{"compound": "Ru3La4C5", "space_group": "C2/m, no. 12", "method": "r²SCAN", "resistivity times mean free path along worst axis [×10⁻¹⁶ Ω m²]": 118}
{"compound": "La6As2PTe3", "space_group": "C2/m, no. 12", "method": "r2SCAN+rVV10", "band centre from the Fermi level (filled shells, As 4p) [eV]": -2.57, "electrons per atom (filled shells, P 3p)": 3.8, "band centre from the Fermi level (filled shells, P 3p) [eV]": -2.67, "electrons per atom (filled shells, Te 5s)": 1.6, "band centre from the Fermi level (filled shells, Te 5s) [eV]": -11.87, "electrons per atom (filled shells, Te 5p)": 4.4}
{"compound": "Y2B3C", "space_group": "Pmm2", "method": "r²SCAN", "volume [Å³ per atom]": 11.3}
{"compound": "Cu5SiSb", "space_group": "P4/mmm", "method": "r²SCAN", "permittivity at 633 nm (ε1)": 4.5, "permittivity at 633 nm (ε2)": 8.8}
{"compound": "Ga2Mn4Ca5SrO16", "space_group": "Pm, no. 6", "method": "r2SCAN+U", "electrons per atom (filled shells, Mn 3d)": 4.9, "band centre from the Fermi level (filled shells, Mn 3d) [eV]": -4.46, "electrons per atom (filled shells, Ga 4s)": 0.5, "band centre from the Fermi level (filled shells, Ga 4s) [eV]": -7.07, "electrons per atom (filled shells, Ga 4p)": 0.8, "band centre from the Fermi level (filled shells, Ga 4p) [eV]": -4.79}
{"compound": "Ti5CoZn4", "space_group": "P4/mmm", "method": "r²SCAN", "volume [Å³ per atom]": 15.1}
{"compound": "Pd4Ni", "space_group": "R-3m, no. 166", "method": "r²SCAN", "theoretical band gap [eV]": 0.00}
{"compound": "PdLaGe3", "space_group": "P2/m, no. 10", "method": "r²SCAN", "mean Bader charge (La) [e]": 1.54, "mean Bader charge (Pd) [e]": -0.79, "mean Bader charge (Ge) [e]": -0.25}